4H-silicon carbide, $\mathrm{Bi_{C}}$ defect, 4H, hexagonal carbon site, +1 charge state, defect density 1e20 cm⁻³, electron-phonon scattering neglected
functional: PBEsol (partly with r2SCAN force constants) + T-matrix and Boltzmann transport
remark: the same calculation in r2SCAN missed its lab check on dopants that give free carriers; the defect's scattering is probably a little low; from a small supercell, whose images affect the defect strongly
in-plane (⊥ c) lattice thermal conductivity at 300 K: 120 W/(m·K)
lattice contribution to the thermal conductivity in the c direction at 300 K: 109 W/(m·K)